DFT results

We ran DFT-PBEsol on tetragonal Cs2SrMgI2Br4 in I4/mmm, no. 139 (in the Cs2CaMgI2Br4 lattice) and found that its lowest optical phonon frequency at Γ (imaginary shown as negative) is -35.08 cm^-1, its orientationally averaged electronic relative permittivity ε_r,∞ is 3.474, its long-wavelength index of refraction (isotropic average) is 1.864 and its n_e − n_o is 0.034. We ran DFT-PBEsol on tetragonal SrPdAl3 in I4mm, no. 107 and found that its DOS within ~0.2 eV of E_F is 0.461 states/eV per atom, its shear modulus (VRH average) is 37.20 GPa, its Young's modulus E in the Hill approximation is 95.61 GPa, its elastic stiffness constant C11 is 125.7 GPa, its elastic stiffness constant C12 is 29.29 GPa and its elastic stiffness constant C13 is 60.49 GPa. When hexagonal niobium monotelluride (NbTe) in P6_3/mmc, no. 194 is calculated with DFT-PBEsol, the V/N is 20.9 Å^3/atom. We ran LC-ωPBE on hexagonal YTlSSe in P-6m2, no. 187 (-3.6% uniaxial deformation along [0001], cell otherwise fixed) and found that its calculated minimum vertical band gap is 7.260 eV, its elastic strain energy is 10.17 meV per atom and its σ (uniaxial, tension positive) is -3.389 GPa. We ran DFT (r2SCAN) on GaAl4PSb4 in R3m and found that its effective mass of electrons is 0.14 mₑ. When rhombohedral In2Ga3P2Sb3 in R3m, no. 160 (in the In2Ga3P2As3 lattice) is calculated with DFT (r2SCAN), the DOS within ~0.2 eV of E_F is 0.052 states/eV per atom. We ran DFT (LDA) on tetragonal MgNiP in P4/nmm, no. 129 and found that its V/N is 13.7 Å^3/atom. When tetragonal MgTiPt6 in P4/mmm, no. 123 is calculated with DFT-PBEsol, the ΔH_f is -0.78 eV/atom. When tetragonal bismuth oxyselenide (Bi2O2Se) in I4/mmm, no. 139 ((110) plane strained biaxially by +3%) is calculated with DFT-PBEsol, the elastic strain energy is 15.39 meV per atom and the average of the two in-plane principal stresses (tension taken as positive) is 4.436 GPa. When Ti3MoCuNi in I4/mmm (+2% biaxial strain in the (110) plane) is calculated with DFT-PBEsol, the lowest optical phonon frequency at Γ (imaginary shown as negative) is -46.96 cm^-1. When WC-type molybdenum mononitride in P-6m2, no. 187 is calculated with MS0, the DOS within ~0.2 eV of E_F is 0.525 states/eV per atom and the average v_F is 6.622 10⁵ m/s. When monoclinic Cs2WO2S2 in C2/c, no. 15 ((001) plane strained biaxially by -1.5%) is calculated with r²SCAN+rVV10+SOC, the elastic strain energy is 1.863 meV per atom and the average of the two in-plane principal stresses (tension taken as positive) is -0.741 GPa.